| compound | system | functional | remark | result |
|---|---|---|---|---|
| free-standing HfO2 slab (parent phase: polar orthorhombic Pca21, orientation: (111), cation layers: 5) | polar axis c, with 2 H2O taken up on each face per 45 Å² cell | r2SCAN+rVV10 | not checked against measurements | effective coordination number in cation layer 1 (counted from the polarization's positive face) 6.0; effective coordination number in cation layer 2 (counted from the polarization's positive face) 6.4; effective coordination number in cation layer 3 (counted from the polarization's positive face) 6.5; effective coordination number in cation layer 4 (counted from the polarization's positive face) 6.6; effective coordination number in cation layer 5 (counted from the polarization's positive face) 6.3 |
| a free-standing (-101) film of 8 cation layers cut from monoclinic (P21/c) ZrO2 | with 3 HCl taken up on each face per 35 Å² cell | r2SCAN+rVV10 | not checked against measurements | effective coordination number in cation layer 1 (counted from the surface, mean of both faces) 6.5; effective coordination number in cation layer 2 (counted from the surface, mean of both faces) 6.5; effective coordination number in cation layer 3 (counted from the surface, mean of both faces) 6.6; effective coordination number in cation layer 4 (counted from the surface, mean of both faces) 6.6 |
| free-standing (001) slab of antipolar orthorhombic (Pbca) Hf0.5Zr0.5O2 with 6 cation layers | indexed on a 10.0 × 5.2 × 5.1 Å cell, Hf and Zr in alternate planes, in-plane lattice relaxed, with areas as cut, bare | r2SCAN+rVV10 | not checked against measurements | effective coordination number in cation layer 1 (counted from the surface, mean of both faces) 5.0; effective coordination number in cation layer 2 (counted from the surface, mean of both faces) 6.7; effective coordination number in cation layer 3 (counted from the surface, mean of both faces) 6.8 |